DFT results

Calculations on one CH4 molecule in SiO₂ (amorphous) (passing through a ring of 7 Si and 7 O at one periodic cell's bottleneck, centred 2.02 Å from the nearest atom of the undisturbed structure, closest contact 1.96 Å between H of the gas and O of the glass) with r2SCAN on r2SCAN+rVV10 geometries (remark: not checked against measurements; a learned potential made the glass) yield a permeation barrier (highest point on the lowest-barrier path through the glass, relative to the free gas) of 1.74 eV and a migration barrier from the lowest-energy site to the highest saddle point on the most favorable path through the glass of 1.77 eV.

Calculations on a surface Ti atom (bonded to 3 O, and to O and C of the adsorbate; 0.7 Å above the adsorbate-free surface's top heavy atom) beside intact adsorbed benzaldehyde on TiN(111), with a full layer of O in the places of the next N, and H on one O in three (coverage 1.08 per nm²) with r2SCAN ΔSCF on r2SCAN+rVV10 geometries (remark: its lab check passed, but had no case like this; an idealized termination; its calibration, in a metal, may not carry over; a bond of the surface opens) yield a Ti 2p3/2 core-level binding energy relative to E_F (calibrated against one experimental peak) of 455.42 eV.

Calculations on TiCl₄ adsorbate on a substrate-free WSe₂ monolayer (0.66 intact molecules per nm²) with RPA@PBEsol//r2SCAN+rVV10 (remark: not checked against measurements) yield an E_ads (negative for stable adsorption) of -0.39 eV.

With r2SCAN+rVV10, we obtain for the reaction Pt(MeCp)Me3 → C9H15Pt* + H* (dissociative adsorption) on Ir(111), with a quarter layer of O in fcc hollows (2×2) (1.02 nm² cell) (remark: not checked against measurements) an adsorption energy of the reactant before it reacts (negative values mean binding) of -1.45 eV, a reaction energy relative to the separated reactants of -0.86 eV and a reaction energy relative to the separated reactants, product at the best site found of -1.42 eV.